Calculated properties

InGa2Al4N7 (space group R3m) by DD-PBE0 → calculated largest energy gap near the Fermi level 2.857 eV, calculated energy of the lowest unoccupied state relative to the highest occupied state 2.857 eV
TlCdSbBr₆ (space group No. 149), neutral H in an interstitial position, 27-atom supercell by LDA (remark: doubtful) → calculated largest energy gap near the Fermi level 1.446 eV
TiNb2Ga4 (space group I4/mmm) by PBEsol → stiffness matrix element C33 237.9 GPa, stiffness matrix element C44 79.86 GPa, Poisson's ratio (Voigt–Reuss–Hill average) 0.253, polycrystalline longitudinal sound velocity 5.818 km s⁻¹, transverse acoustic velocity vT in polycrystalline form 3.346 km s⁻¹, Debye temperature derived from elastic moduli 435.8 K
Ba₂SrReO₆(010) surface (space group No. 12), slab thickness = 6.0 Å by MACE-MPA-0 (machine-learned potential) → E_surf 0.65 J/m²
Bi₂In₃SbTe₉, neutral vacant Bi site in a sheet, 30-atom supercell by HSE06 → calculated largest energy gap near the Fermi level 0.386 eV, calculated energy of the lowest unoccupied state relative to the highest occupied state 0.000 eV
TiRhGe, (112̄0) thin film, thickness ≈ 9 Å, indices referred to the ordered cell, Cu substituted for the outermost Rh by r2SCAN → E_vac − EF 4.38 eV
Hf₂Zr₃Sb₃ (space group No. 193), substitutional Nb impurity at the Hf site, 1 out of 8 by r2SCAN → D(E) averaged from about 0.4 eV below to about 0.4 eV above EF 0.780 states/eV per atom
Ge₂SnSiO₈ (space group No. 44) by PBEsol → V/N 9.7 Å3/atom
K₂MgC₂O₆ (space group No. 166), substitutional Al impurity at the C site, 1 out of 8 by r2SCAN (remark: doubtful: the moment doesn't fit the electron count, so bands are partly filled on this k-mesh) → M_tot per cell 0.781 μB, highest spin moment of any atom 0.140 μB
ScTaO₄ (space group No. 10), nanosheet, layer count 1 by r2SCAN+D3(BJ) → cleaving energy 0.31 J/m²
Hf5Zr2N2 (space group C2/m), (010) surface, 4.4 Å film by r2SCAN+SOC → calculated band gap Eg 0.00 eV
PtNi3Si4 (space group P21/m), (010) surface, 6.8 Å film by r2SCAN+rVV10 (remark: doubtful: it includes the strain energy of another functional's geometry) → E_surf 1.93 J/m²
Mg₂RhAl₄Ge₂ (space group No. 12), substitutional Zn impurity at the Al site, 1 out of 16 by r2SCAN → substitution energy E_sub 0.20 eV
Ba₂HfZrF₁₂ (space group No. 21) by PBEsol (remark: doubtful) → hole effective mass (harmonic mean over directions) 1.782 m_0
W₃MoSe₇Te (space group No. 6), neutral vacant W site (site 3 of 3), 24-atom supercell by GFN1-xTB (tight binding) (remark: doubtful: it relaxed to a cell whose proportions differ from the given one's by over 8%) → calculated energy of the lowest unoccupied state relative to the highest occupied state 0.020 eV
Na₄AuCoO₅ (space group No. 63), neutral vacant O site (3-fold site), 44-atom supercell by HSE06 → calculated energy of the lowest unoccupied state relative to the highest occupied state 0.529 eV, M_tot per cell 14 μB, highest spin moment of any atom 2.948 μB